Calculated properties

Q: What does GFN1-xTB (tight binding) give for alpha-Ti (P6_3/mmc, #194) (-0.5% uniaxial strain parallel to [11-20])?
A: The strain energy per atom is 0.089 meV/atom and the applied uniaxial stress (σ > 0 for tension) is -0.868 GPa.